Within r2SCAN+rVV10, the etch step (*Si)(*SiH)SiF2 + HCl(g) → (*SiH)SiClF2 + *SiH (HCl breaking the Si-Si back bond; once the site has reacted with 1 HF) on Si(110), with one H on each top Si atom (1.25 nm² cell) (remark: not checked against measurements) is found to have an adsorption energy before reaction (negative if bound) of -0.24 eV and a reaction energy (from the separated reactants to the product) of -1.49 eV.

Within ωB97M-V//r2SCAN+rVV10, the reaction OH* + aniline → NHPh* + H2O (surface group's replacement) on amorphous SiO2 surface with an OH density of 4.1 nm⁻² (1.45 nm² surface cell) (remark: not checked against measurements; one patch of a glass that a learned potential made) is found to have an adsorption energy before reaction (negative if bound) of -1.17 eV, a reaction energy (from the separated reactants to the separated products) of 0.30 eV, a reaction energy (from the separated reactants to the separated products, at the best site found) of 0.08 eV, a reaction energy (from the separated reactants to the adsorbed products, before desorption) of -0.12 eV and a desorption energy of the gaseous product of 0.43 eV.